RPBE on rescaled r²SCAN geometries gives a self-supporting film (orientation (100), thickness 1.07 nm) of cubic Cu (#225) (6 atomic layers thick, top surface covered by an ordered chlorine overlayer at 7.8 atoms nm⁻², T = 300 K, current ∥ [011]) (remark: not checked against measurements) a ballistic Landauer conductance per width of 9.40 G₀/nm, a ballistic Landauer conductance per cross-sectional area G/A of 0.661 ×10¹⁵ S/m², an area-normalized ballistic conductance relative to bulk of 0.591, a bulk-normalized conductivity (CRTA, same τ as bulk) of 0.478 and a fraction of the adsorbate-free film's ballistic conductance along the same lattice direction of 0.598. PBEsol on rescaled r²SCAN geometries predicts that a self-supporting film (orientation (111), thickness 1.77 nm) of cubic cobalt silicide (CoSi) (#198) (Co-terminated upper face with the next Si layer 0.71 Å below the cut, dissimilar lower face, 28 atomic layers, I ∥ [1-21] at 300 K) (remark: not checked against measurements; functionals differ widely on its moments) has a ballistic Landauer conductance per width of 4.02 G₀/nm, a ballistic Landauer conductance per cross-sectional area G/A of 0.176 ×10¹⁵ S/m², an area-normalized ballistic conductance relative to bulk of 2.29, a bulk-normalized conductivity (CRTA, same τ as bulk) of 1.47 and a relative contribution of the majority spin channel to the total ballistic conductance of 37 %. PBEsol on rescaled r²SCAN geometries predicts that a free-standing 1.88 nm thick (101) film of Al3Hf (I4/mmm) (D022 structure, 21 atomic layers, both faces Al-terminated and cut 0.90 Å above the next Al layer, 300 K, current along [010]) (remark: not checked against measurements; partly reconstructed from the ideal cut) has a ballistic Landauer conductance per width of 9.68 G₀/nm, a ballistic Landauer conductance per cross-sectional area G/A of 0.399 ×10¹⁵ S/m², an area-normalized ballistic conductance relative to bulk of 0.766 and a bulk-normalized conductivity (CRTA, same τ as bulk) of 0.644. PBEsol + non-self-consistent spin-orbit coupling on rescaled r²SCAN geometries gives a self-supporting film (orientation (110), thickness 1.46 nm) of cubic Pt-Al compound PtAl2 (#225) (7 atomic layers thick, [001] transport direction, T = 300 K) (remark: not checked against measurements) a ballistic Landauer conductance per width of 9.98 G₀/nm, a ballistic Landauer conductance per cross-sectional area G/A of 0.530 ×10¹⁵ S/m², an area-normalized ballistic conductance relative to bulk of 0.610 and a bulk-normalized conductivity (CRTA, same τ as bulk) of 0.372. RPBE on rescaled PBEsol geometries predicts that a self-supporting film (orientation (0001), thickness 1.19 nm) of hexagonal Co (#194) (6 atomic layers thick, top surface covered by an ordered chlorine overlayer at 9.6 atoms nm⁻², T = 300 K, current ∥ [11-20]) (remark: not checked against measurements; the adsorbed atoms are so close that they probably repel and overlap) has a Sharvin conductance per unit width with E_F shifted by -0.2 eV of 14.1 G₀/nm, a Sharvin conductance per unit width with E_F shifted by -0.1 eV of 13.9 G₀/nm, a Sharvin conductance per unit width with E_F shifted by +0.1 eV of 14.4 G₀/nm and a Sharvin conductance per unit width with E_F shifted by +0.2 eV of 15.5 G₀/nm. PBEsol on rescaled r²SCAN geometries gives a free-standing 0.52 nm thick (0001) film of Pd2Al3 (P-3m1) (5 atomic layers, both faces Al-terminated and cut 1.02 Å above the next Pd layer, 300 K, current along [1-100]) (remark: not checked against measurements) a ballistic Landauer conductance per width of 4.68 G₀/nm, a ballistic Landauer conductance per cross-sectional area G/A of 0.704 ×10¹⁵ S/m², an area-normalized ballistic conductance relative to bulk of 1.24 and a bulk-normalized conductivity (CRTA, same τ as bulk) of 1.25. PBEsol + non-self-consistent spin-orbit coupling on rescaled r²SCAN geometries predicts that a self-supporting film (orientation (001), thickness 0.4 nm) of tetragonal platinum silicide (Pt2Si) (#139) (3 atomic layers, Si-terminated on both sides, T = 300 K, transport along [010]) (remark: not checked against measurements) has a Sharvin conductance per unit width with E_F shifted by -0.2 eV of 1.77 G₀/nm, a Sharvin conductance per unit width with E_F shifted by -0.1 eV of 1.39 G₀/nm, a Sharvin conductance per unit width with E_F shifted by +0.1 eV of 1.58 G₀/nm and a Sharvin conductance per unit width with E_F shifted by +0.2 eV of 1.37 G₀/nm. r2SCAN predicts that a self-supporting film (orientation (110), thickness 0.85 nm) of cubic Au-Al compound AuAl2 (#225) (4 atomic layers thick, [1-10] transport direction, T = 300 K) (remark: not checked against measurements) has a ballistic Landauer conductance per width of 7.14 G₀/nm, a ballistic Landauer conductance per cross-sectional area G/A of 0.651 ×10¹⁵ S/m², an area-normalized ballistic conductance relative to bulk of 0.914 and a bulk-normalized conductivity (CRTA, same τ as bulk) of 0.649.